DFT results

We ran r2SCAN+rVV10 on Ba2IrPtN (space group P4/mmm) and found that its electric field gradient V_zz at Ir is -68.1 ×10²¹ V/m² and its (V_xx − V_yy)/V_zz at the Ir site is 0.00.
When Ba6PdAu (space group R-3) is calculated with r2SCAN meta-GGA, the magnitude of e²qQ/h at the Pd site is 9.89 MHz, the max. NQR freq. (Pd) is 2.97 MHz, the electric field gradient V_zz at Au is 2.30 ×10²¹ V/m², the (V_xx − V_yy)/V_zz at the Au site is 0.00, the magnitude of e²qQ/h at the Au site is 30.5 MHz and the max. NQR freq. (Au) is 15.2 MHz.
We ran r2SCAN meta-GGA on Ba3MgIr2O9 (space group P63/mmc) and found that its density of states at the Fermi level with spin-orbit coupling is 0.33 per eV per atom.
When Pb on Bi's site in LaBiCu2O2S2 (space group P4mm) (in the growth that favours it most) is calculated with r2SCAN with HSE06 band edges, the formation energy ΔE_f with the Fermi level at the center of the bandgap is 0.39 eV.
When CsGeVI6 (space group C2) is calculated with r2SCAN+SOC, the orbital magnetic moment of vanadium with spins along [−0.07 0 1] is -0.087 μB.
We ran r2SCAN with HSE06 band edges on a Mn-for-Nb substitution in sulvanite Cu3NbS4 (growth conditions giving the lowest defect formation energy) (remark: further charges may be stable) and found that its defect formation energy of the 0 charge state for E_F at the valence band edge is 0.34 eV, its defect formation energy of the -1 charge state for E_F at the valence band edge is 2.10 eV, its defect formation energy of the -2 charge state for E_F at the valence band edge is 4.60 eV and its defect formation energy of the -3 charge state for E_F at the valence band edge is 7.70 eV.
We ran r2SCAN+SOC on Sr2LaRuO6 (space group C2/m) and found that its magnetocrystalline anisotropy constant is 0.11 MJ/m³ and its anisotropy energy E_ani is 0.11 meV per magnetic atom.
We ran r2SCAN+SOC on AgCrP2Se6 (space group C2) and found that its orbital magnetic moment of chromium with spins along [0.31 0 1] is -0.008 μB and its Cr orbital magnetic moment (spin quantization axis along b) is 0.005 μB.
We ran r2SCAN meta-GGA on Ca3PtGa3Sn2 (space group P-62m) and found that its electric field gradient V_zz at Pt is -1.99 ×10²¹ V/m² and its (V_xx − V_yy)/V_zz at the Pt site is 0.00.
We ran r2SCAN+SOC on WMn2Pd9 (space group P4/mmm) and found that its m_L(Mn) with spins along the c direction is 0.017 μB and its orbital contribution to the Mn magnetic moment with spins oriented along the a axis is 0.018 μB.
We ran r2SCAN+U on Ni3Se4O10Cl2 (space group C2/m) (at 300 kelvin) and found that its specific-heat-weighted anharmonic phonon linewidth in percent of frequency is 4.0.
When ScP3O9 (space group Cc) (at 300 kelvin) is calculated with r2SCAN meta-GGA, the lattice thermal conductivity (k_L) is 2.1 W/m-K, the lattice thermal conductivity without isotope scattering is 2.1 W/m-K, the κ_L at 100 nm grain size is 1.7 W/m-K, the lattice contribution to the thermal diffusivity is 1.1 mm²/s and the specific-heat-weighted anharmonic phonon linewidth in percent of frequency is 2.3.
We ran r2SCAN meta-GGA on the 193Ir Mössbauer spectrum of PdGeIrO6 (space group P-31c) and found that its Ir isomer shift relative to Ir metal is -0.17 mm/s, its QS(Ir) is 1.97 mm/s, its electric field gradient V_zz at Ir is 12.7 ×10²¹ V/m² and its (V_xx − V_yy)/V_zz at the Ir site is 0.00.
When Ca on Zr's site in orthorhombic CaZrO3 (space group Pnma) (in the growth that favours it most) is calculated with r2SCAN with HSE06 band edges (remark: further charges may be stable), the formation energy ΔE_f with the Fermi level at the center of the bandgap is 0.34 eV.
When Ni5Pt2Cu2 (space group C2/m) is calculated with r2SCAN+SOC, the orbital magnetic moment of platinum with spins along [−0.17 0 1] is 0.094 μB, the orbital magnetic moment of copper with spins along [−0.17 0 1] is -0.005 μB, the orbital magnetic moment of platinum with spins along [0.93 0 1] is 0.100 μB and the orbital magnetic moment of copper with spins along [0.93 0 1] is -0.003 μB.
We ran r2SCAN meta-GGA on Ca(PF6)F (space group P-1) (at 300 kelvin) and found that its grain-interior phonon thermal conductivity parallel to a at 100 nm grain size is 2.2 W/m-K and its single-grain lattice thermal conductivity κ_l (b axis, 100 nm grain) is 1.3 W/m-K.